Mg2HgSn3I12 in P-1, In on Sn's site by the study of a defect (r2SCAN+rVV10, against HSE06's band edges, with one trapped carrier's self-interaction removed) -> dopant formation energy at mid-gap 0.50 eV
MgBa2H2O2 in #139, K substitutional on Ba (KBa) by the study of a defect (r2SCAN, against HSE06's band edges) -> dopant formation energy at mid-gap 1.93 eV
Zn2Cd2PSe2Br in #1, Li substitutional on Zn (LiZn) by the study of a defect (r2SCAN+rVV10, against HSE06's band edges, with one trapped carrier's self-interaction removed) -> dopant formation energy at mid-gap 1.42 eV